First-principles data

The initial uptake of (1,3-cyclohexadiene)(p-cymene)ruthenium after the inhibitor bis(dimethylamino)dimethylsilane (100 Pa; a layer with a one-molecule gap in each cell wherever it stays, which leaves SiOCH with none) on clean Ru(0001) vs. SiOCH modelled as methylated a-SiO2 with 2.8 Si-CH3/nm² and 1.4 OH/nm² (at 10 Pa precursor) was studied in transition-state theory on optB88-vdW//r2SCAN+rVV10 (no better than guessing on published processes) (remark: r2SCAN+rVV10 missed its lab check on sticking probabilities; first steps on ideal surfaces, not a film's selectivity; one patch of a glass that a learned potential made; the limits are for a further step that takes 1 s or no time; the slab may have a lower form; this approach missed its lab check on selectivity; uptake on Ru(0001) is rough; uptake on SiOCH may be too low), where its lower bound on the base-10 logarithm of the uptake rate on Ru(0001) relative to SiOCH at 150 °C equals 1.2, its lower bound on the base-10 logarithm of the uptake rate on Ru(0001) relative to SiOCH at 250 °C equals 1.2, its lower bound on the base-10 logarithm of the uptake rate on Ru(0001) relative to SiOCH at 350 °C equals 1.2, its upper bound for the uptake rate on Ru(0001) relative to that on SiOCH, as log10, at 150 °C equals 10.7, its upper bound for the uptake rate on Ru(0001) relative to that on SiOCH, as log10, at 250 °C equals 8.3 and its upper bound for the uptake rate on Ru(0001) relative to that on SiOCH, as log10, at 350 °C equals 9.2.